Computed values

The (11-20) surface of Lu2O2Se (P63/mmc) (3.7 Å film) was studied in r2SCAN+D3(BJ), where its valence band maximum below the vacuum level equals 6.05 eV. Within DFT-PBEsol, the (001) surface of FeTi2O5 (Cmcm) (5.0 Å film) is found to have a valence band maximum below the vacuum level of 3.96 eV. tetragonal Al₅Co₄Ta(110) surface (#123) (4.0 Å film) was studied in DFT-HSE06, where its calculated Eg equals 0.00 eV. monoclinic Ba₂MgSr₈ (#12) was studied in DFT-HSE06 (remark: doubtful: it includes the strain energy of another functional's geometry), where its ΔHf equals 0.04 eV per atom. Ru substituting for Sb in Sb2Se2Te (R-3m) (1 in 14) was studied in BEEF-vdW (remark: doubtful), where its ΔE_sub equals 0.70 eV. Within DFT-r2SCAN, tetragonal GaIn₄Mg₅ (#123) is found to have a D(E) averaged from about 0.4 eV below to about 0.4 eV above EF of 0.348 states/eV per atom. Within DFT-r2SCAN, the point defect Al_Si⁰ in cubic Al₃Co₂Si (#227) (24-atom cell) is found to have an average outward breathing displacement of the defect's nearest neighbours of 0.026 angstrom and a maximum host-atom displacement Δr_max of 0.048 angstrom. Within vdW-DF-cx, orthorhombic CdMgSSe(010) surface (#26) (21.5 Å film) (remark: doubtful: it includes the strain energy of another functional's geometry) is found to have an E_surf of 0.46 J m⁻².